A Si-for-Ge substitution complexed with an Al-for-Ge substitution in alpha-quartz GeO2 (space group P3121) (charge -1, C1 symmetry, local vibrational mode: the 11th highest of 11, in a phonon gap) was studied in DFT-r2SCAN (remark: its lab check passed, but had no case like this; may lie within the host's longitudinal optical band), where its change in harmonic wavenumber when the defect's silicon-28 atom is replaced by silicon-30 equals -0.4 cm-1.

An O atom (neighbours Ga at 1.83 Å (which has 4 O), Ga at 1.90 Å (5 O), Zn at 1.92 Å (4 O)) in amorphous mixed oxide of indium, gallium and zinc in the atomic proportions 1:2:1 (no defects, quench #5, broadening = 1 eV, energy calibrated to expt. ZnO peak) was studied in r²SCAN with half a core hole (remark: not checked against measurements; a learned potential made the glass), where its X-ray absorption cross-section σ at O K-edge peak 1 of 2 equals 1.28 Mb and its maximum cross-section σ_max of O K-edge absorption peak 2 of 2 equals 0.52 Mb.

the aqueous conversion of [CeF3(OH)(H2O)2]⁻ (roughly octahedral, doublet) to [CeF3(OH)(H2O)]⁻ (trigonal bipyramidal, doublet) (stoichiometry completed with H₂O(l)) was studied in ωB97M-V/SMD//B3LYP-D4 with no outer waters (remark: not checked against measurements), where its ΔG°(25 °C) equals -3.4 kJ mol⁻¹.

Within DFT-HSE06, a Nb-for-Hf substitution complexed with an In-for-Hf substitution in monoclinic HfO2 (space group P21/c) (charge +1, spin 1/2, about C1 symmetry, nucleus: Nb with 7 O at 1.88 to 2.26 Å, part of the defect, 3.75 Å from the atom with the most spin) is found to have a spin density integrated over the atom's Voronoi cell of -0.001 electrons and a d-orbital spin population in the atom's PAW sphere of -0.001 electrons.

Within optB88-vdW//rev-vdW-DF2, the reaction HCHO* → HCO* + H* on Ru(0001) precovered with 9.8 CO per nm² (1.02 nm² cell) (remark: not checked against measurements) is found to have a ΔE of reaction with adsorbates at infinite separation of -0.26 eV.

Within PBEsol ΔSCF on r²SCAN geometries, an added Y atom (bonded to 7 O at 2.16 to 2.69 Å; 2.9 Å into the orthorhombic Hf0.5Zr0.5O2 from the electrode's outer plane that the polarization points towards) at Y on Hf's site (2.9 Å into the orthorhombic Hf0.5Zr0.5O2 from the electrode's outer plane that the polarization points towards) in a stack of TiN(111)/o-Hf0.5Zr0.5O2/TiN(111) capacitor with 5.6 excess O atoms/nm² (remark: atoms' shifts narrowly missed their lab check; one small model of the interface; the oxide has a head-to-head domain wall; a final state screened by an electron from the metal, up to 1 eV under the poorly screened one; the oxide's binding energies are probably too high) is found to have a Fermi-referenced Y 3d binding energy of the solid minus the vacuum-referenced value for YF3 gas of -8.28 eV.

Within DFT-r2SCAN, Ni2Al3 (space group P-3m1) (remark: not checked against measurements) is found to have a bulk ballistic G/A along [1-100] (T = 300 K) of 0.575 ×10¹⁵ S/m².

A Hf monovacancy complexed with a Si-on-Hf antisite in zircon-type HfSiO4 (charge 0, spin 1, about C1 symmetry, nucleus: O with 1 Si at 1.62 Å and 2 Hf at 2.12 to 2.34 Å, 5.22 Å from the atom with the most spin) was studied in PBEsol on HSE06 geometries, where its isotropic hyperfine parameter a for ¹⁷O equals -2.25 MHz, its anisotropic ¹⁷O hyperfine coupling constant b (A∥ = a + 2b) equals -3.45 MHz, its C_Q(¹⁷O) equals 2.91 MHz and its spin density integrated over the atom's Voronoi cell equals 0.042 electrons.

A Co-for-Al substitution in Al7BN8 (space group Cm) (ordered compound, not a random alloy, Wyckoff site 4b, 4 × N at d_avg = 1.90 Å) was studied in DFT-HSE06, where its d_min(Co–N), q = +3 equals 1.80 Å, its Co dopant offset from the lattice site at q = +3 equals 0.17 Å, its d_min(Co–N), q = +2 equals 1.83 Å, its Co dopant offset from the lattice site at q = +2 equals 0.21 Å, its d_min(Co–N), q = 0 equals 1.90 Å and its Co dopant offset from the lattice site at q = 0 equals 0.03 Å.

Within harmonic transition-state theory on r²SCAN+rVV10//rev-vdW-DF2, the reaction Ti(N(CH3)2)2Cl2* → Ti(N(CH3)2)2Cl* + Cl* on Al-terminated Al3Ti(110) precovered with 7.1 CH3 per nm² (1.4 nm² cell) (remark: the same calculation in rev-vdW-DF2 missed its lab check on clean surfaces' barriers; an adsorbed state may be short-lived; the layer has a lower arrangement that the search missed; the layer rearranges into a higher form than its reference, and a lower one may exist; the search may have missed a lower arrangement of the layer; the layer is metastable; only an estimate, as no saddle converged; may be too fast, as any rise to the separated fragments isn't counted) is found to have a log10 of the forward rate constant in s⁻¹ at 200 °C of 5.1, a log10 of the forward rate constant in s⁻¹ at 300 °C of 6.2 and a log10 of the forward rate constant in s⁻¹ at 400 °C of 7.0.

Within DD-PBE0 on HSE06 geometries, a B-on-N antisite complexed with a B-on-N antisite in hexagonal BN (at the measured lattice, charge +1, spin 1/2, about Cs symmetry, nucleus: B with 2 N at 1.41 to 1.42 Å and 1 B at 1.62 Å, 1.62 Å from the atom with the most spin, mean of 2 alike) is found to have a ¹¹B isotropic HFCC of -11.8 MHz, a dipolar hyperfine coupling T of ¹¹B (A∥ = a_iso + 2T) of -0.96 MHz, a boron-11 quadrupole coupling constant (QCC) of 4.29 MHz and a spin density integrated over the atom's Voronoi cell of -0.003 electrons.

A Zn atom (bonded to 5 O at 1.99 to 2.27 Å) in amorphous mixed oxide of indium, gallium and zinc in the atomic proportions 3:2:1 (no defects, quench #3) was studied in HSE06 on r²SCAN geometries (remark: such values missed their lab check; a learned potential made the glass), where its ⁶⁷Zn quadrupole coupling constant (C_Q) equals 7.9 MHz.

Within HSE06 ΔSCF on r²SCAN geometries, a hydroxyl's O at an O vacancy holding two H (charge +2) in amorphous mixed oxide of indium, gallium and zinc in the atomic proportions 1:1:4 (remark: a learned potential made the glass; without the cell's charged background, about 0.2 eV higher per unit of positive charge; some sites aren't minima in HSE06) is found to have an O 1s ⟨ΔE_b⟩ over 6 sites (zero at the mean O binding energy of the film without defects) of 1.45 eV, a shift in O 1s core-electron binding energy (ΔCEBE) from the O average of the film without defects, minimum of 6 sites of 0.86 eV and an O 1s BE shift vs. the defect-free film's O mean (highest of 6 sites) of 1.99 eV.

Within LAK on r²SCAN geometries, an O atom (bonded to 3 Ga and 1 Zn; 2.93 Å from the defect) at an O vacancy (charge +2; the missing O was bonded to 3 Ga; nearest metals Ga at 2.3 Å, Ga at 2.4 Å, Ga at 2.7 Å, Zn at 2.9 Å and Ga at 3.1 Å) in a-GaZnO (Ga:Zn = 2:1) (remark: such values missed their lab check; a learned potential made the glass; includes a lasting rearrangement of the glass) is found to have a ¹⁷O C_Q of 4.24 MHz.

Within r²SCAN-D4/SMD//B3LYP-D4, the H2O2-induced oxidation in water of the In–As linkage in an In(OH)2(H2O)–AsH2 cluster representing InAs (microsolvated by 6 additional H2O, c(etchant) = 1 mol/L, oxidation in multiple steps) (remark: this method missed its lab check; includes the metal's uptake of water; the metal may hold too few waters) is found to have a Gibbs energy change ΔG for forming the prereaction complex from the separated reactants at 25 °C of -39.2 kJ mol⁻¹, a ΔG‡(TS1) relative to separated reactants (In–O formation + 2 H transfers, 25 °C) of -7.6 kJ mol⁻¹, a relative free energy of the pre-cleavage intermediate carrying a new non-aqua ligand on the metal (25 °C, sum of isolated reactants set to zero) of -28.1 kJ mol⁻¹, a G(TS2) − G(separated reactants) at 25 °C (TS2: As–O formation, In–As and O–O cleavage, H transfer) of 33.3 kJ mol⁻¹ and a free energy of the product complex with respect to the isolated reactants at 25 °C of -289.8 kJ mol⁻¹.

Ca(C2O4)(H2O)6(aq) + H2O = Ca(C2O4)(OH)(H2O)6⁻ + H⁺ (ligand, in any protonation state: oxalate) was studied in PBE0-D3(BJ)/SMD//B3LYP-D4 with no outer waters and a literature proton hydration energy (remark: the same calculation in ωB97M-V/SMD missed its lab check; the method's mean absolute error on like measurements is 4.1 log units), where its pK_a at 25 °C equals 20.4.

the reaction AlH3(N(CH3)3)* → AlH2(N(CH3)3)* + H* on Al-terminated RuAl(100) precovered with 7.4 CO per nm² (surface cell area 1.07 nm²) was studied in harmonic transition-state theory on optB88-vdW//rev-vdW-DF2 (remark: the same calculation in rev-vdW-DF2 missed its lab check on clean surfaces' barriers; may be too fast, as any rise to the separated fragments isn't counted), where its log10 of the forward rate constant in s⁻¹ at 200 °C equals 1.6, its log10 of the forward rate constant in s⁻¹ at 300 °C equals 3.7, its log10 of the forward rate constant in s⁻¹ at 400 °C equals 5.2 and its log10(reaction probability per collision from the gas) at 300 °C, site blocking by the layer ignored equals 0.0.

Within B3LYP-D4/C-PCM, the first transition state in the aqueous cleavage of the Si-Si bond of Si(OSiH3)(SiH3)2-SiH3 (a cluster model of silicon under its native oxide) by HF2⁻ (3 further explicit waters, etchant at 1 mol/L, associative path; at this point: Si-F forms and 2 H transfers) is found to have a Si(central)–Si(leaving) bond length of 2.352 Å, a magnitude of the imaginary frequency ν‡ of 156 cm-1, an incipient Si–F bond length of 2.693 Å and an angle between the forming bond and the leaving-group bond of 71 deg.

Within HSE06 on r²SCAN geometries, an O atom (neighbours Ga at 1.84 Å (which has 3 O), Ga at 1.86 Å (4 O), Zn at 2.04 Å (5 O); 3.13 Å from the defect) at an O vacancy holding one H (charge 0; as H on metal; the missing O was bonded to 3 Ga; nearest metals Ga at 1.5 Å, Ga at 2.9 Å, Ga at 3.1 Å, Ga at 3.2 Å and Ga at 3.3 Å) in amorphous Ga-Zn oxide (Ga:Zn = 5:1) (remark: not checked against measurements; a learned potential made the glass; this form is never the stable one in HSE06) is found to have an isotropic hyperfine interaction constant of the ¹⁷O nucleus of -55.8 MHz, a ¹⁷O hyperfine coupling A_xx (smallest-magnitude principal value) of -42.1 MHz, a principal ¹⁷O hyperfine coupling constant of intermediate magnitude of -42.3 MHz and a principal ¹⁷O hyperfine coupling constant of largest magnitude of -83.1 MHz.

the aqueous cleavage of the Si-O bond of SiF3-OAl(OH)3⁻ (a cluster model of a silicate of Al) by HF with H3O⁺ (associative mechanism, 3 additional explicit waters, preformed etchant complex at 1 mol/L) was studied in PBE0-D3(BJ)/SMD//B3LYP-D4 (remark: this method missed its lab check; includes the metal's uptake of water; the metal may hold too few waters; forms with a further bridge, which can be much lower, were left out), where its Gibbs energy ΔG at 25 °C of the third intermediate (an adduct) referenced to infinitely separated reactants equals -27.0 kJ mol⁻¹, its ΔG(INT4) vs. separated reactants (adduct, 25 °C) equals -44.5 kJ mol⁻¹, its G(TS5, Si–O cleavage) − G(separated reactants) at 25 °C equals -3.9 kJ mol⁻¹ and its free energy of the product complex with respect to the isolated reactants at 25 °C equals -29.8 kJ mol⁻¹.

A Zr-for-Al substitution complexed with a Ca-for-Al substitution in AlN (charge -1, spin 1/2, about Cs symmetry, nucleus: Al with 4 N at 1.87 to 1.92 Å, 3.0 Å from the atom with the most spin) was studied in DFT-HSE06, where its ²⁷Al C_Q equals -2.73 MHz, its asymmetry parameter η equals 0.38, its spin density integrated over the atom's Voronoi cell equals 0.018 electrons, its s contribution to the site's PAW-sphere spin magnetisation equals 0.003 electrons and its d-orbital spin population in the atom's PAW sphere equals 0.006 electrons.

Within LAK on r²SCAN geometries, a Ga atom (bonded to 5 O; 3.61 Å from the defect) at an O vacancy with one H 2.6 Å away (charge -1; as H on metal; the missing O was bonded to 1 In and 2 Ga; the metals nearest to the vacant site are Ga at 1.4 Å, In at 1.9 Å, Ga at 2.1 Å, Zn at 3.1 Å and Ga at 3.4 Å) in amorphous mixed oxide of indium, gallium and zinc in the atomic proportions 1:4:1 (remark: such values missed their lab check; a learned potential made the glass; metals trap two of the electrons, and in HSE06 such forms are almost never as stable as charge +1) is found to have a ⁷¹Ga quadrupole coupling constant (C_Q) of 25.6 MHz.

Within LAK on r²SCAN geometries, an O atom (neighbours In at 2.08 Å (which has 5 O), In at 2.20 Å (6 O), In at 2.22 Å (5 O), In at 2.34 Å (5 O); 2.47 Å from the defect) at an O vacancy (charge +2; the missing O was bonded to 3 In and 1 Zn; nearest metals In at 2.2 Å, In at 2.4 Å, Zn at 2.7 Å, In at 2.7 Å and Zn at 2.9 Å) in amorphous mixed oxide of indium, gallium and zinc in the atomic proportions 3:1:1 (remark: such values missed their lab check; a learned potential made the glass) is found to have a ¹⁷O C_Q of -2.22 MHz and an electric field gradient asymmetry parameter of 0.39.

A C atom (bonded to 2 F and C, and to Ta of the surface; C-F 1.38 to 1.42 Å, C-C 1.53 Å, C-surface Ta 2.27 Å) of intact adsorbed hexafluorobutadiene on distorted, bare (100) slab of cubic TaN (coverage 0.65 × 10¹⁴ cm⁻²) was studied in r²SCAN on r²SCAN+rVV10 geometries (remark: the thin slab distorts; the surface is metastable, as it has a lower form; at best metastable, as a reacted form is lower), where its Bader charge on C in the ground state equals 0.83 e, its final-state Bader charge of C, including the core-hole charge equals 0.16 e and its extra electrons in the adsorbate's Bader volumes with the core hole relative to the ground state (overestimate of charge transfer) equals 0.68.

Within DFT (LDA), zirconium-doped wurtzite Zn0.67Mg0.33O (2.08% of the cation sites) with 2.08% compensating cation vacancies (stress-free, single Zn30Mg16ZrO48 special quasirandom structure, lowest-barrier path found without constraints for polarization reversal in 48 formula units) (remark: not checked against measurements) is found to have a polarization reversal barrier of 28.1 meV per formula unit.

A Ga atom (bonded to 5 O; 2.62 Å from the defect) at interstitial H (charge -1; as a hydroxyl; nearest metals In at 2.4 Å, Ga at 2.6 Å, In at 2.8 Å, Ga at 3.1 Å and Ga at 3.3 Å) in a-InGaO (In:Ga = 1:1) was studied in DFT-r2SCAN (remark: such values missed their lab check; a learned potential made the glass; metals trap two of the electrons, and in HSE06 such forms are almost never as stable as charge +1), where its ⁷¹Ga quadrupole coupling constant (C_Q) equals 27.9 MHz and its electric field gradient asymmetry parameter equals 0.68.

the protolytic elimination of HF from TiFI3 + HI to form TiI4 in the gas phase was studied in ωB97X-D3(BJ), where its internuclear separation of the reacting Ti–F bond in the first reactant equals 1.73 Å, its Mayer bond order of the reacting Ti-F bond in the first reactant equals 1.05, its Ti partial charge in the first reactant (Hirshfeld scheme) equals 0.33 e, its d(H–I) of the reacting bond in the second reactant equals 1.61 Å and its MBO of the reacting H–I bond in reactant 2 equals 0.99.

Within RPBE//r²SCAN+rVV10, the ligand transfer F* + TiBr4 → Br* + TiFBr3, which hands Br to a top Ga atom (originally bonded to 3 F and 2 O) on fluorinated β-Ga2O3(010), with 11.6 F per nm² (1.37 nm² cell) (remark: r2SCAN+rVV10 missed its lab check on barriers; a higher saddle may lie on the way; a more strongly bound state lies off this path; the surface is metastable, as it has a lower form) is found to have a largest cumulative energy rise from any state to a later one on the reaction and desorption pathway of 0.28 eV.

Within rev-vdW-DF2//r²SCAN+rVV10, the etch step *AsH2 + *AsH → *As + AsH3(g) (AsH3 forming from AsH2 and a neighbouring AsH; once the site has reacted with 3 HBr) on clean In0.5Ga0.5As(110) surface (1.46 nm² surface cell) (remark: not checked against measurements; a higher saddle may lie on the way; the alloy is an ordered stand-in; the initial surface may have a lower form) is found to have an activation barrier of 1.63 eV.

F on O's site next to Zr on Y's site in cubic Y2O3 (space group Ia-3) (charge +1, spin 1/2, on the Y site with 6 O at a mean 2.28 Å, about C1 symmetry, nucleus: Zr with 5 O at 2.06 to 2.25 Å, part of the defect and with the most spin) was studied in PBEsol on HSE06 geometries (remark: hardly checked against measurements for such a metal; much of the isotropic part may be the PAW potential's error; the isotropic part is numerically unsure by about 3 MHz; the orbital term is left out, and may be large; the isotropic part lacks core polarization), where its ⁹¹Zr Fermi contact term A_iso equals -199 MHz.

a polar Pca2_1 HfO2(001) slab between the O faces of two IrO2(100) electrodes shorted together (8 cation planes thick, rutile IrO2 strained to fit the film, abrupt single-domain model, polarization counted from cubic fluorite, polarized from bottom to top, with one O moved from the film's outermost layer into the electrode at the top interface, one per 79 Å², neutral cell, planes counted from the interface that the polarization points away from) was studied in r²SCAN+rVV10 (remark: not checked against measurements; the electrode is strained by up to 5.1%; the film became distorted at an interface), where its PDOS of cation plane 7 at the Fermi level equals 0.0027 per eV per cation and its PDOS of cation plane 8 at the Fermi level equals 0.050 per eV per cation.

Within rev-vdW-DF2, C2H2* dissociation to CHC* + H* at the (100) surface of rhodium is found to have a C-H bond length in the transition state (breaking bond) of 1.54 Å, an abs(ν_imag) at the TS, rigid slab of 801 cm-1, a net adsorbate charge at the transition state from Bader analysis of -0.39 e and a ZPE(TS) − ZPE(reactant state) of -0.15 eV.